{"formula": "LiBa4Ta3N8", "sg": "P2_1/c", "xc": "r2SCAN", "formation energy [eV/atom]": -1.26}
{"formula": "LuPaO4", "sg": "Pmmn", "xc": "r2SCAN", "formation energy [eV/atom]": -3.96}
{"formula": "ordered Hf0.25Zr0.75O2", "sg": "P-42m", "xc": "r2SCAN", "formation energy [eV/atom]": -3.73}
{"formula": "Rb2La4O4Te3", "sg": "I4/mmm", "xc": "r2SCAN", "formation energy [eV/atom]": -2.74}
{"formula": "Ti12Mo4N15", "sg": "Fmm2", "xc": "r2SCAN", "formation energy [eV/atom]": -1.57}
{"formula": "Tb3Ir2Ge3", "sg": "Cmcm", "xc": "r2SCAN", "formation energy [eV/atom]": -1.02}
{"formula": "Bi4Ga2O9", "sg": "P2_1/c", "xc": "r2SCAN", "formation energy [eV/atom]": -1.52}
{"formula": "Hf3Zr6Pb2C6", "sg": "P-31m", "xc": "r2SCAN", "formation energy [eV/atom]": -0.84}
{"formula": "Ni7RhCu7Zn13Ge4", "sg": "P4mm", "xc": "r2SCAN+rVV10", "formation energy [eV/atom]": -0.16}
{"formula": "Hf5As4", "sg": "P6_3/mcm", "xc": "r2SCAN", "formation energy [eV/atom]": -0.89}
{"formula": "Li3Ga4Se8", "sg": "P-4", "xc": "r2SCAN+rVV10", "formation energy [eV/atom]": -0.88}
{"formula": "RbAgHfSeS2", "sg": "P21/m", "xc": "r2SCAN", "formation energy [eV/atom]": -1.36}